Computed values

orthorhombic PtF4 (010)/tetragonal Sr3Ti2O7 (001) heterointerface / r²SCAN+rVV10 with HSE06 band edges / valence band lineup (film measured from the substrate): -1.38 eV / conduction band lineup (film measured from the substrate): -1.53 eV